DFT results

low-density a-InGaZnO4 model with ρ = 5.53 g·cm⁻³, In atom (bonded to 5 O; to 6 O without the defect; 2.30 Å from the defect) at an O vacancy (charge 0; the missing O was bonded to 3 In; nearest metals In at 1.8 Å, In at 2.3 Å, In at 2.3 Å, Ga at 3.6 Å and Zn at 3.6 Å) by DFT-r2SCAN (remark: such values missed their lab check, which had only other elements; a learned potential made the glass) → ¹¹⁵In NMR quadrupolar coupling parameter C_Q -239 MHz, EFG asymmetry parameter η 0.45